DFT results

Q: What does DFT-r2SCAN give for NaBaAgSnS4 (space group I-4) (at 3 GPa)?
A: The static dielectric constant ε$_{0}$ is 10.6.

Q: What does DFT-PBEsol give for monoclinic GaO$_{8}$P$_{2}$Rb$_{3}$ (space group C2/m)?
A: The static dielectric constant ε$_{0}$ is 10.0.

Task: estimate the PBEsol+D3(BJ) result for rhombohedral ClH$_{6}$IO$_{2}$ (space group R3m).
Answer: static dielectric constant ε$_{0}$ 5.0

Task: estimate the DFT-PBEsol result for triclinic Ge$_{3}$O$_{2}$Se$_{4}$ (space group P1) (+2.4% biaxial strain parallel to (010), zero out-of-plane strain).
Answer: static dielectric constant ε$_{0}$ 13.3

Q: What does DFT-r2SCAN give for rhombohedral BiCa$_{2}$O$_{6}$Sc (space group R$\bar{3}$)?
A: The static dielectric constant ε$_{0}$ is 37.1.

Q: What does DFT-r2SCAN give for BeZn2Se3 (space group P3m1) (at 1 GPa)?
A: The static dielectric constant ε$_{0}$ is 8.8.

Q: What does DFT-PBEsol give for monoclinic AgAl$_{2}$NaS$_{2}$Te$_{2}$ (space group C2)?
A: The static dielectric constant ε$_{0}$ is 9.6.

Task: estimate the DFT-PBEsol result for rhombohedral CsSScTe (space group R3m) (remark: doubtful).
Answer: static dielectric constant ε$_{0}$ 17.2